[RPBE//r2SCAN+rVV10] amorphous HfO₂ after Cl-for-OH substitution at 0.8 nm⁻², from an initial OH coverage of 6.7 nm⁻², 1.20 nm² cell (remark: one patch of a glass that a learned potential made): ΔE_vac vs. the unmodified surface (referenced to the potential deep in the slab) = 0.62 eV